DFT results

Compound & Symmetry & Case & Method & Remark & Result \\
\hline
ordered Ga$_{0.5}$Al$_{0.5}$Sb & P$\bar{4}$m2 & substitutional Sc impurity at the Ga site (Sc$_{Ga}$), chemically ordered alloy & hybrid DFT (HSE06) & - & stable dopant charge state q (the only one) 0.00 e \\
gas-phase conversion of Si(CH$_{3}$)$_{4}$ to Si(CH$_{3}$)$_{3}$(SCH$_{3}$) via protonolysis by CH$_{3}$SH with release of CH$_{4}$ & - & - & ωB97M-V//ωB97X-D3(BJ) & this method missed its lab check on activation energies & ΔH‡(298 K) relative to separated reactants on the singlet surface 223.9 kJ/mol \\
Ge(111), with one H on each top Ge atom & - & etch step (*Ge)GeH2F → *GeF + GeH2(g) (GeH2 leaving), 1.25 nm² cell & r2SCAN+rVV10 & this method missed its lab check on barriers; the products lie above the transition state; the saddle covers only part of the step & activation barrier 1.62 eV; overall energy barrier (largest increase from any state to a subsequent one, including desorption) 2.40 eV \\
amorphous 1:1:2 indium-gallium-zinc oxide & - & Ga atom (bonded to 4 O; 3.34 Å from the defect) at an O vacancy (charge +2; the missing O was bonded to 4 Zn; nearest metals Zn at 2.2 Å, Zn at 2.5 Å, Zn at 2.6 Å, Ga at 3.3 Å and Ga at 3.6 Å) & DFT (r2SCAN) & not checked against measurements; a learned potential made the glass; without the cell's charged background, about 0.2 eV higher per unit of positive charge; with the core hole its sign may differ & ΔE$_{B}$(Ga 1s, initial state) with respect to the pristine-film Ga average 0.27 eV; defect-induced initial-state shift in the Ga 1s binding energy of the same atom 0.12 eV \\
reactant complex of the gas-phase ligand exchange Rh(CH2CHCH2)3 + Al(N(CH3)2)3 → Rh(CH2CHCH2)2(N(CH3)2) + Al(CH2CHCH2)(N(CH3)2)2 & - & spin-zero state & PBE0-D3(BJ)//ωB97X-D3(BJ) & not checked against measurements & relative enthalpy ΔH at 298 K (isolated reactants taken as zero) -32.7 kJ/mol \\
β-Si$_{3}$N$_{4}$(0001) slab with 6.0 F and 6.0 NH per nm² on its surface & - & Cl atom (bonded to Ta; Cl-Ta 2.24 Å) of intact adsorbed TaCl5, adsorbed at a surface density of 0.67 × 10¹⁴ per cm² & r2SCAN on r2SCAN+rVV10 geometries & - & ground-state Bader charge of Cl -0.45 e; final-state Bader charge of Cl, including the core-hole charge 0.15 e; adsorbate's uptake of Bader electrons in response to core ionisation (overstates the charge transfer) 0.09 \\
gaseous NbF5(OMe2) & - & name: (dimethyl ether)pentafluoroniobium & ωB97M-V//ωB97X-D3(BJ) & - & proportion of Nb 4d character in the extra electron's orbital in the optimised anion structure 71 %; proportion of F 2p character in the extra electron's orbital in the optimised anion structure 20 %; portion of the geometry-optimised anion's extra-electron orbital falling outside the shells occupied in the free atoms 9 %; RMS radius of the excess-electron orbital in the relaxed anion 1.3 angstrom \\
m-ZrO$_{2}$ & - & Ca-Ta pair (Ca$_{Zr}$–Ta$_{Zr}$), charge -2, spin 1/2, about C1 symmetry, nucleus: O with 1 Zr at 1.98 Å, 1 Ta at 2.00 Å and 1 Ca at 2.35 Å, 2.0 Å from the atom with the most spin & PBEsol on HSE06 geometries & - & ¹⁷O A$_{iso}$ 4.97 MHz; axial component of the ¹⁷O hyperfine tensor, (A∥ − A$_{iso}$)/2 -1.49 MHz; net unpaired spin inside the atomic Voronoi polyhedron 0.030 electrons \\
TiSi$_{2}$ & Cmcm & substitutional Ir impurity at the Si site (Ir$_{Si}$), lowest-energy inequivalent site & DFT (r2SCAN) & - & QTAIM atomic charge q(Ir) -1.64 e; atomic magnetic moment of iridium 0 Bohr magnetons; defect relaxation volume 2.6 Å^3; d$_{min}$(Ir-Si) 2.47 angstrom; d$_{min}$(Ir-Ti) 2.64 angstrom \\
zinc-blende InP & F-43m & Si on In's site next to interstitial H, charge 0, C3v symmetry, local vibrational mode: the 3rd highest of 7, 2-fold degenerate & DFT (r2SCAN) & - & ²⁸Si→³⁰Si isotope shift of the harmonic frequency for the defect's Si atom -8.6 cm^-1 \\
hydroxylated monoclinic HfO$_{2}$($\bar{1}$11) with 2.3 terminal and 2.3 bridging OH/nm² & - & reaction O-H* + Cu(dmap)2 → O-Cu(dmap)* + Hdmap (first ligand exchange; dmap = 1-dimethylamino-2-propoxo), in-plane supercell area 1.31 nm² & transition-state theory on HSE06-D3(BJ)//r2SCAN+rVV10 & r2SCAN+rVV10 missed its lab check on barriers; the products lie above the transition state & log10 of the rate constant in s⁻¹ from the adsorbed state at 100 °C 11.2; log10 of the rate constant in s⁻¹ from the adsorbed state at 200 °C 11.5; log10 of the rate constant in s⁻¹ from the adsorbed state at 300 °C 11.7; log10 of the rate constant in s⁻¹ from the adsorbed state at 400 °C 11.9 \\
the gas-phase protolysis GeCl(OCH3)3 + CH3OH → Ge(OCH3)4 + HCl & - & - & PBE0-D3(BJ)//ωB97X-D3(BJ) & the same calculation in ωB97M-V missed its lab check on activation energies & ΔH‡(298 K) relative to separated reactants on the singlet surface 47.6 kJ/mol \\
a-In-Zn-O (cation ratio In:Zn = 2:1) & - & Zn atom (neighbours O at 1.92, 1.96 and 2.01 Å; nearest metal In at 2.73 Å; 1.93 Å from the defect) at an O vacancy with one H 2.6 Å away (charge 0; as H on metal; the missing O was bonded to 3 In and 1 Zn; the metals nearest to the vacant site are In at 1.8 Å, Zn at 1.9 Å, In at 2.2 Å, In at 2.7 Å and In at 3.4 Å) & HSE06 on r2SCAN geometries & a learned potential made the glass; the structure isn't a minimum in HSE06; it may ionize in a larger cell; this form is never the stable one in HSE06 & s-orbital spin population in the atom's PAW sphere 0.034 electrons; atomic p spin population (PAW sphere) 0.046 electrons; local d spin magnetization in the PAW sphere 0.018 electrons \\
a-In$_{2}$O$_{3}$ & - & O atom (neighbours In at 2.08 Å (which has 5 O), In at 2.12 Å (3 O), In at 2.15 Å (6 O); 2.79 Å from the defect) at an O vacancy (charge 0; the missing O was bonded to 3 In; nearest metals In at 1.8 Å, In at 2.0 Å, In at 2.6 Å, In at 3.5 Å and In at 3.8 Å) & LAK ΔSCF on r2SCAN geometries & not checked against measurements; a learned potential made the glass; the structure isn't a minimum in HSE06 & O 1s core-level binding energy shift relative to the O average in the defect-free film -0.31 eV \\
gas-phase DEA channel Co(CF$_{3}$)(CO)$_{4}$ + e⁻ → Co(CF$_{3}$)(CO)$_{3}$⁻ + CO & - & - & r2SCAN-D4//ωB97X-D3(BJ) & not checked against measurements; the double hybrid and the other functionals disagree & 0 K thermochemical limit for the reaction -0.88 eV \\
Ru(0001), with a quarter layer of O in hcp hollows (2×2) & - & band of the umbrella of CH3 bonded to Ru (one mode per cell) at the reacting site after the step Pt(MeCp)Me3 → Pt(MeCp)Me2* + Me*, 1.0 nm² per periodic cell & r2SCAN+rVV10 & such values missed their lab check in r2SCAN+rVV10; the product may have lower forms & harmonic frequency 1144 cm^-1; harmonic band position after H → D exchange 876 cm^-1 \\
amorphous Ga-Zn oxide (Ga:Zn = 5:1) & - & O atom (neighbours Ga at 1.85 Å (which has 4 O), Ga at 1.92 Å (4 O), Ga at 1.99 Å (4 O); 2.22 Å from the defect) at an O vacancy (charge +2; the missing O was bonded to 4 Ga; nearest metals Ga at 1.9 Å, Ga at 2.1 Å, Ga at 2.2 Å, Ga at 2.4 Å and Ga at 3.6 Å), 1 eV broadening, energy scale calibrated to ZnO's measured peak & r2SCAN with a full core hole & not checked against measurements; a learned potential made the glass & O K-edge absorption cross section at the 1st of 2 peaks 1.44 Mb; absolute height of the 2nd of 2 peaks in the oxygen K-edge absorption spectrum 0.81 Mb \\
ordered Hf$_{0.5}$Zr$_{0.5}$O$_{2}$ & Pc & N-Sr pair (N$_{O}$–Sr$_{Hf}$), ferroelectric orthorhombic phase with alternating (001) planes of Hf and Zr, q = -1, at the O site neighboring 2 Hf at 2.12–2.24 Å and 2 Zr at 2.15–2.26 Å & DFT (r2SCAN) & such values missed their lab check, which had only other elements & initial-state shift in Zr 3d core-electron binding energy (ΔCEBE) from its perfect-crystal value, for a single atom 2.6 Å from the defect center -0.51 eV; initial-state shift in Zr 3d core-electron binding energy (ΔCEBE) from its perfect-crystal value, for a single atom 2.8 Å from the defect center -0.12 eV; initial-state shift in Zr 3d core-electron binding energy (ΔCEBE) from its perfect-crystal value, for a single atom 5.0 Å from the defect center 0.47 eV \\
[Cu(C$_{6}$H$_{6}$NO$_{6}$)(H$_{2}$O)$_{2}$]⁻(aq) & - & octahedral, doublet, ligand bound by 1 amine N and 3 carboxyl O; ligand, in any protonation state: nitrilotriacetate & B3LYP-D4/C-PCM with no outer waters & - & shortest Cu–O(carboxyl) bond length 1.982 angstrom; d$_{max}$(Cu–O_carboxyl) 2.265 angstrom; distance from the Cu center to the coordinated amine nitrogen 2.046 angstrom; min. Cu–water bond length 2.053 angstrom; Cu–H2O bond length (max) 2.566 angstrom \\
a single Nb adatom at a close-packed step of Pt(100) & - & - & r2SCAN+rVV10 & this method missed its lab check on barriers; the adatom is metastable, as it's lower once it enters or rearranges the surface; the program warned about an electronic state & E$_{d}$ on the upper terrace (hop mechanism) 1.875 eV; hopping barrier for interlayer transport down the step, measured from the upper-edge site 2.070 eV; Ehrlich-Schwoebel (ES) barrier, hopping mechanism, as descent saddle minus terrace saddle 0.549 eV; downhill exchange barrier at the step, from the upper edge 0.211 eV; ESB for descent by exchange (descent transition state relative to terrace transition state) -1.310 eV \\
rutile (TiO$_{2}$) & - & Mg-vacancy pair (Mg$_{Ti}$–V$_{O}$), charge 0, atom: O with 2 Ti at 1.85 to 1.87 Å and 1 Mg at 1.94 Å, 1.9 Å from the defect & HSE06 ΔSCF on r2SCAN geometries & such values missed their lab check & binding-energy shift of the O 1s photoemission peak from its position in the defect-free material -0.17 eV \\
an adatom of Cl on free-standing monolayer WS2 (2H) under 4% biaxial tension & - & - & dielectric-dependent range-separated hybrid r2SCAN & - & q at E$_{F}$ = E$_{VBM}$ + E$_{g}$/2 0.00 e; highest stable charge state 1 e; smallest stable q (signed) -1 e \\
amorphous In-Ga-Zn oxide (In:Ga:Zn = 5:1:6) & - & In atom (bonded to 5 O; 3.44 Å from the defect) at an O vacancy with one H 2.1 Å away (charge -1; as H on metal; the missing O was bonded to 2 In and 2 Zn; the metals nearest to the vacant site are In at 1.4 Å, Zn at 2.2 Å, Zn at 2.6 Å, Zn at 2.7 Å and In at 2.7 Å) & DFT (r2SCAN) & not checked against measurements; a learned potential made the glass; the structure isn't a minimum in HSE06; it may ionize in a larger cell; metals trap two of the electrons, and in HSE06 such forms are almost never as stable as charge +1; without the cell's charged background, about 0.2 eV higher per unit of positive charge; with the core hole its sign may differ & ΔE$_{B}$(In 1s, initial state) with respect to the pristine-film In average 0.02 eV; defect-induced initial-state shift in the In 1s binding energy of the same atom 0.13 eV \\
one Hf atom on free-standing monolayer 1H-WSe2 with two neighbouring empty Se columns & - & - & rev-vdW-DF2 on r2SCAN+rVV10 geometries & the same calculation in r2SCAN+rVV10 missed its lab check & transition-state energy for penetration relative to the free atom -4.64 eV; energy difference between the penetration transition state and an adatom on the pristine sheet, positive if the transition state is higher -3.00 eV \\